First-principles data

MgCd<sub>4</sub>STe<sub>4</sub> (Cm, #8), substitutional Bi on the Te site (Bi<sub>Te</sub>) (site 2 of 4), 1/20 substitution by r2SCAN → a-axis length 15.01 angstrom, b lattice parameter 4.519 angstrom, unit-cell parameter c 11.10 angstrom, doped-site bond distance d<sub>avg</sub>, averaged over the 4 nearest neighbours 2.837 angstrom, relative change in mean atomic volume 0.251 %